DFT results

* Ba₂TiSiO₆ [R3̄m]: r²SCAN calculated energy gap 2.7 eV
* Co₄Pd₁₂S₇ [I4̄3m]: r²SCAN heat of formation -0.1 eV per atom
* TeO2 [I-42d], (211) surface: r2SCAN+rVV10 surface formation energy 0.5 J/m^2
* PtSc₂S₄ [Immm]: r2SCAN+rVV10 average volume per atom 20 Å³ per atom
* Sc11TiCo7B16 [P6/mmm]: r²SCAN (remark: the magnetic order is undecided) net magnetic moment μ 0.3 μB per atom
* AgV₂O₅ [C2]: r2SCAN+U largest atom-resolved magnetic moment 0.63 μB, magnetization 0.00 T
* SmScFe₂Si₂ [P4/nmm], NM calculation: r²SCAN B0 87 GPa
* Sr3La2As4 [P21/m]: r²SCAN crystal density 4.98 g/cm^3, signed distance to the hull of all other phases (positive above) 44 meV per atom, cohesive energy Ec 4.28 eV per atom